We ran PBE on ordered Hf0.25Zr0.5Ti0.25O2 (space group #8) ((010) in-plane biaxial strain of +0.75%) and found that its calculated minimum vertical band gap is 3.041 eV.